DFT results

compound & system & functional & remark & energy of the initial state relative to the neutral site alone and a free H atom [eV] \\
\hline
V_O near the SiO₂/GaN interface on the polar faces of GaN & 6.1 Å into the amorphous SiO2 from interface 1, the Ga face, (0001), of GaN against SiO2, total charge 0, reaction: Si-Si + a free H atom → Si• + H-Si, or a bridge of H & LC-ωPBE & one path at one site in one model; the start is hardly a minimum; not checked against measurements & 0.06 \\
an O vacancy near the interface of orthorhombic HfO2(100) on amorphous SiO2 & 5.0 Å into the amorphous SiO2 from interface 1, total charge 0, reaction: Si-Si + a free H atom → Si• + H-Si, or a bridge of H & LC-ωPBE & one path at one site in one model; an end point may not be fully relaxed; may include a change elsewhere in the stack; not checked against measurements & 0.05 \\